DFT results

[r2SCAN + T-matrix and Boltzmann transport] α-Al2O3, substitutional K on the Al site (K_{Al}), q = -2, K relaxed off-site, no electron–phonon scattering, defect density 1e20 cm⁻³, isotropic average (remark: this method missed its lab check on dopants that give free carriers; the defect's scattering is probably a little low): phonon thermal conductivity at 300 K with defect-induced force-constant changes but no mass difference = 30.3 W m-1 K-1
[r2SCAN + T-matrix and Boltzmann transport] wurtzite AlN [P63mc], Mo on Al's site, charge +3, no free-carrier scattering, averaged over directions (remark: this method missed its lab check on dopants that give free carriers; the defect's scattering is probably a little low): lattice thermal conductivity at 300 K for a defect concentration of 1 × 10¹⁷ cm⁻³ = 343 W m-1 K-1, κL at 300 K with 1 × 10¹⁸ defects/cm³ = 332 W m-1 K-1, phonon contribution to the thermal conductivity at 300 K with 1 × 10¹⁹ defects per cm³ = 264 W m-1 K-1, kph (300 K, defect conc. 1e20 cm⁻³) = 121 W m-1 K-1, κph (T = 300 K, n_def = 1 × 10²¹ cm⁻³) = 38.9 W m-1 K-1
[PBEsol (partly with r2SCAN force constants) + T-matrix and Boltzmann transport] MgO, Zn interstitial (Zn_{i}), q = +2, n_def = 1 × 10²⁰ cm⁻³, no scattering by free carriers (remark: the same calculation in r2SCAN missed its lab check on dopants that give free carriers; the defect's scattering is probably a little low): lattice contribution to thermal conductivity at 300 K including boundary scattering with Lb = 20 nm = 13.9 W m-1 K-1, lattice contribution to thermal conductivity at 300 K including boundary scattering with Lb = 100 nm = 19.8 W m-1 K-1, lattice contribution to thermal conductivity at 300 K including boundary scattering with Lb = 1000 nm = 24.6 W m-1 K-1
[HSE06 (partly with r2SCAN force constants) + T-matrix and Boltzmann transport] 3C-SiC, substitutional Mn on the Si site (Mn_{Si}), charge state +1, 2 unpaired electrons, free-carrier scattering neglected, defect concentration 1 × 10²⁰ cm⁻³ (remark: the same calculation in r2SCAN missed its lab check on dopants that give free carriers; the defect's scattering is probably a little low; leaves out scattering by the defect's spin or reorientation; may not be converged in the phonon mesh; from a small supercell, whose images affect the defect strongly): lattice contribution to thermal conductivity at 300 K including boundary scattering with Lb = 20 nm = 30.9 W m-1 K-1, lattice contribution to thermal conductivity at 300 K including boundary scattering with Lb = 100 nm = 69.5 W m-1 K-1, lattice contribution to thermal conductivity at 300 K including boundary scattering with Lb = 1000 nm = 131 W m-1 K-1
[HSE06 (partly with r2SCAN force constants) + T-matrix and Boltzmann transport] GaN, B interstitial (B_{i}), defects of charge +3 at 1×10²⁰ cm⁻³, no scattering by free electrons or holes, mean over crystal directions (remark: the same calculation in r2SCAN missed its lab check on dopants that give free carriers; the defect's scattering is probably a little low; from a small supercell, whose images affect the defect strongly): lattice contribution to thermal conductivity at 300 K including boundary scattering with Lb = 20 nm = 13.6 W m-1 K-1, lattice contribution to thermal conductivity at 300 K including boundary scattering with Lb = 100 nm = 24.4 W m-1 K-1, lattice contribution to thermal conductivity at 300 K including boundary scattering with Lb = 1000 nm = 36.8 W m-1 K-1
[PBEsol (partly with r2SCAN force constants) + Boltzmann transport (3- and 4-phonon and isotope scattering)] monoclinic Ga2O3, b < c < a (remark: not checked against measurements): κL along a at 300 K = 12.7 W m-1 K-1, κL along b at 300 K = 21.5 W m-1 K-1, lattice contribution to the thermal conductivity normal to both the a and b axes at 300 K = 16.8 W m-1 K-1; vs experiment: thermal conductivity = 21 W/(m K) (β)
[HSE06 (partly with r2SCAN force constants) + T-matrix and Boltzmann transport] beta-Si3N4 [P63/m], Ga on Si's site, charge -1, no free-carrier scattering, 1e20 defects/cm³, averaged over directions (remark: the same calculation in r2SCAN missed its lab check on dopants that give free carriers; this method makes the pure crystal's conductivity far too high): lattice thermal conductivity at 300 K with defect scattering from the mass difference only = 127 W m-1 K-1
[HSE06 (partly with r2SCAN force constants) + T-matrix and Boltzmann transport] Si, Pt interstitial (Pt_{i}), defect conc. 1E20/cm³, charge 0 (remark: the same calculation in r2SCAN missed its lab check; from a small supercell, whose images affect the defect strongly; rough, as an atom is too loosely held to be harmonic): LTC at 300 K with the defect modelled as massless and altering only the interatomic force constants = 97.5 W m-1 K-1
[r2SCAN + T-matrix and Boltzmann transport] BN [F-43m], substitutional Na on the B site (Na_{B}), +1 charge state with 3 unpaired e⁻, excluding scattering by free carriers (remark: this method missed its lab check on dopants that give free carriers; the defect's scattering is probably a little low; leaves out scattering by the defect's spin or reorientation): lattice thermal conductivity at 300 K for a defect concentration of 1 × 10¹⁷ cm⁻³ = 811 W m-1 K-1, κL at 300 K with 1 × 10¹⁸ defects/cm³ = 784 W m-1 K-1, phonon contribution to the thermal conductivity at 300 K with 1 × 10¹⁹ defects per cm³ = 653 W m-1 K-1, kph (300 K, defect conc. 1e20 cm⁻³) = 335 W m-1 K-1, κph (T = 300 K, n_def = 1 × 10²¹ cm⁻³) = 98.5 W m-1 K-1
[r2SCAN + T-matrix and Boltzmann transport] diamond (C), substitutional Ca impurity (Ca_{C}), defects of charge -2, ignoring scattering from mobile carriers (remark: this method missed its lab check on dopants that give free carriers; rough, as it's largely extrapolated to long waves): κph (T = 300 K, n_def = 1 × 10²¹ cm⁻³) = 103 W m-1 K-1
[HSE06 (partly with r2SCAN force constants) + T-matrix and Boltzmann transport] bixbyite In2O3 [Ia-3], substitutional C on the O site (C_{O}), q = -1, 1 unpaired spin, defect density 1e20 cm⁻³, without phonon-carrier scattering (remark: the same calculation in r2SCAN missed its lab check on dopants that give free carriers; leaves out scattering by the defect's spin or reorientation; the change in the bonds probably reaches beyond the atoms calculated): lattice thermal conductivity at 300 K with defect scattering from the mass difference only = 12.8 W m-1 K-1
[HSE06 (partly with r2SCAN force constants) + T-matrix and Boltzmann transport] ZnInGaO4 [R3m], substitutional Mg on the In site (Mg_{In}), ordered approximant, 1e20 defects/cc, each with charge +1, excl. free-carrier scattering, directional avg. (remark: the same calculation in r2SCAN missed its lab check on dopants that give free carriers; the defect's scattering is probably a little low; the real, disordered material conducts heat much less well): phonon thermal conductivity at 300 K with defect-induced force-constant changes but no mass difference = 19.5 W m-1 K-1